First-principles data

compound, symmetry, system, functional, remark, result
monoclinic Ta3ZrGa2LiO13, #4, interstitial hydrogen (H_i), "derived from HSE06, and from the study of a defect (r2SCAN, against HSE06's band edges)", -, formation energy of H⁺ at hydrogen's donor level 1.61 eV
hexagonal AuCaAs, #194, -, DFT-r2SCAN, -, volume 22 Å³ per atom
orthorhombic GaMo4Ta, #65, (100)-oriented surface, DFT-r2SCAN, -, surface energy 2.5 J/m²
orthorhombic GaBeAgTe3, #19, -, DFT-HSE06, -, theoretical least direct gap 2.11 eV; theoretical band gap with spin-orbit coupling 1.72 eV
cubic MgCa3Se4, #221, (310)-oriented surface, r2SCAN+rVV10, -, surface energy 0.7 J/m²
rhombohedral Ni15Zr6Si7, #160, no spin, DFT-r2SCAN, -, energy of formation -0.8 eV per atom
trigonal Al4HfC4, #156, -, DFT-r2SCAN, -, shear modulus 112 GPa; Young's modulus 280 GPa
NaBa7Bi3Te3, R3, -, DFT-HSE06, -, theoretical least direct gap 1.51 eV; theoretical band gap with spin-orbit coupling 1.03 eV
tetragonal SrCeAs2O8, #119, -, DFT-r2SCAN, -, energy of formation -2.4 eV per atom
orthorhombic InV4B4, #71, -, DFT-r2SCAN, -, volume 11 Å³ per atom
triclinic W4VMnSe12, #1, -, r2SCAN+rVV10, -, density 7.89 g/cm³; energy above competing phases 63 meV/atom; cohesive energy 4.74 eV/atom; states at Fermi level 0.15 per eV per atom
orthorhombic Sn4Pt3PdS4, #29, -, r2SCAN+rVV10, -, net moment 0.0 μB per atom
CaBi7V8O32, P1, -, DFT-r2SCAN, -, energy of formation -2.2 eV per atom
AlSBr, Pmmn, -, rev-vdW-DF2, -, volume 26 Å³ per atom
monoclinic Pd2RbAs2, #12, (001)-oriented surface, DFT-r2SCAN, -, surface energy 0.3 J/m²
trigonal Pd7Fe2, #162, -, DFT-r2SCAN, -, bulk modulus 179 GPa
Ni2TiRe2TeO14, P3, -, r2SCAN+U+rVV10, the magnetic order is undecided, lead of parallel spins over the best other order -2 meV per magnetic atom
tetragonal SnOs4Ti2Ge, #123, -, DFT-r2SCAN, -, theoretical band gap 0.0 eV
CsIn2AsSe2, P-4m2, elements: metals, r2SCAN+rVV10, -, energy of the cheapest swap of two unlike atoms 3.51 eV
orthorhombic Mn2C, #58, -, DFT-r2SCAN, -, volume 11 Å³ per atom
tetragonal W6Nb4Ta14GeS3, #99, -, DFT-PBEsol, -, density 14.83 g/cm³; energy above competing phases 39 meV/atom; states at Fermi level 0.65 per eV per atom
RuOsP, Pnma, -, DFT-r2SCAN, -, shear modulus 63 GPa; Young's modulus 174 GPa
triclinic Cd10P2O4S9F4, #1, (001)-oriented surface, band alignment in G0W0 (on r2SCAN's bands), -, ionisation energy by G0W0 at the most stable face 7.72 eV; electron affinity by G0W0 5.01 eV
tetragonal ZrSiBi, #139, -, r2SCAN+rVV10, -, density 8.48 g/cm³; energy above competing phases 211 meV/atom; cohesive energy 4.91 eV/atom; states at Fermi level 0.40 per eV per atom